Simulation summary

We ran r2SCAN on Ga2S2Te in I41md (+1.5% uniaxial strain along [100]) and found that its lowest q = 0 optical phonon frequency ν_opt (minus sign if imaginary) is 51.74 cm-1, its orientationally averaged electronic relative permittivity ε_r,∞ is 5.798 and its direction-averaged n(0) is 2.408.
When Mg3GaO in Pm-3m is calculated with SevenNet-l3i5 (machine-learned potential), the lowest q = 0 optical phonon frequency ν_opt (minus sign if imaginary) is 168.1 cm-1.